Calculated properties

| Crystal | Space group | Case | Functional | Remark | Result |
|---|---|---|---|---|---|
| wurtzite-type AlN with scandium substituted on 41.7% of the cation sites | - | unstressed, disorder represented by a single Al₂₈Sc₂₀N₄₈ quasirandom cell | LDA | - | unit-cell parameter a 3.302 Å; c-axis lattice constant 4.843 Å |
| gaseous Mg(OEt) | - | name: ethoxomagnesium | PBE0-D3(BJ)//ωB97X-D3(BJ) | not checked against measurements | vertical ionization energy 7.52 eV; adiabatic ionisation energy 7.36 eV; vertical electron affinity 1.08 eV; adiabatic electron affinity 1.18 eV; negative-ion vertical detachment energy 1.22 eV |
| gaseous Cr(PF3)3 | - | name: tris(trifluorophosphine)chromium | ωB97X-D3(BJ) | a ground state's spin is unsure | shortest centre–ligand Cr–P bond distance 2.243 Å; max. central atom-ligand distance d(Cr-P) 2.295 Å; θ_min(P–Cr–P) 96 °; widest angle at chromium between two Cr–P bonds 165 ° |
| amorphous mixed oxide of indium, gallium and zinc in the atomic proportions 2:2:1 | - | O atom (bonded to 2 In and 1 Ga at 1.86 to 2.20 Å), no defects, quench #7 | r2SCAN with semicore states | such values missed their lab check; a learned potential made the glass | ¹⁷O NMR quadrupolar coupling parameter C_Q 5.06 MHz |
| ScPt2In | Fm-3m | - | r²SCAN | the lattice has imaginary phonons at 295 K in one or more functionals | a-axis lattice constant 6.548 Å |
| single Cu adatom on bare wurtzite ZnO(10-10) | - | - | transition-state theory on rev-vdW-DF2 with r2SCAN+rVV10's prefactor | the same calculation in r2SCAN+rVV10 missed its lab check on barriers | rate constant k_hop(25 °C) per path, second easiest direction 0.030 s⁻¹; rate constant k_hop(100 °C) per path, second easiest direction 21 s⁻¹; rate constant k_hop(250 °C) per path, second easiest direction 37000 s⁻¹; rate constant k_hop(400 °C) per path, second easiest direction 2.4e+06 s⁻¹ |
| a-Si₃N₄ surface model with 4.3 NH₂ sites and 4.3 NH sites per nm² | - | etch step (*N)2SiF2 + HF(g) → (*N)SiF3 + *NH (HF breaking the Si-N back bond; once the site has reacted with 1 HF), attack on the 1.73 Å bond of the Si with pre-reaction bonds to F (1.59, 1.61 Å) and N (1.73, 1.75 Å), in a cell of 1.16 nm² | r2SCAN+rVV10 | not checked against measurements; its edge-sharing tetrahedra may be unusually reactive; one patch of a glass that a learned potential made; one site of one small amorphous model; the surface is metastable, as it has a lower form | E(product) − E(separated reactants) -0.22 eV |
| 3R-MoS₂ | - | Ru substitutional on Mo (Ru_{Mo}) | HSE06 | - | highest stable charge q 1 e |